Crystal & Case & Method & Remark & Result \\
\hline
amorphous In-Ga-Zn oxide (In:Ga:Zn = 2:1:2) & In atom (bonded to 5 O at 2.08 to 2.20 Å), defect-free, quenched sample 5 & LAK on r2SCAN geometries & such values missed their lab check, which had only other elements; a learned potential made the glass & quadrupole coupling C_Q of ¹¹⁵In 125 MHz \\
H diffusion along the coherent interface of Rh(111) with Ru(0001) & 1:1 interface supercell, azimuthal rotation 0°, misfit strain of -0.6% and -0.6% taken up by Ru & GGA-PBEsol & the same calculation in r2SCAN missed its lab check; an idealized interface & energy of the substitutional H above the most stable state of H there 1.60 eV; energy of the interstitial H above the most stable state of H there 0.00 eV \\
a shorted capacitor of polar (Pca21) Hf0.5Zr0.5O2 (111) between Rh(111) electrodes & 6 cation planes thick, ordered alloy, fcc Rh strained to fit the film, abrupt single-domain model, polarization counted from cubic fluorite, with 1/2 O removed and 1/2 N added for each outermost cation at its top interface & RPBE on r2SCAN+rVV10 geometries & not checked against measurements; such voltages were far off in lab checks, mostly with the wrong sign & built-in voltage (top electron barrier minus bottom, at zero displacement field) -0.27 V \\
reactant complex of the gas-phase ligand exchange NiCp(NO) + Al(CH3)3 → Ni(CH3)(NO) + Al(CH3)2Cp & total electron spin 0 & r2SCAN-D4//ωB97X-D3(BJ) & not checked against measurements; spin-contaminated & enthalpy at 298 K relative to the separated reactants -25.3 kJ/mol \\